Crystal & Case & Theory & Remark & E_ads per H₂O on the clean slab (negative if exothermic) [eV] \\
\hline
freestanding ZrO₂ membrane with (110) faces and 6 cation layers, derived from the tetragonal P42/nmc polymorph & H₂O adsorbed on both surfaces at 2 per 26 Å² each, indexed to lattice parameters 3.6, 3.6 and 5.2 Å & one-shot HSE06 on r²SCAN+rVV10 orbitals and geometries & the same calculation in r2SCAN+rVV10 missed its lab check; the bare film is only metastable & -1.566 \\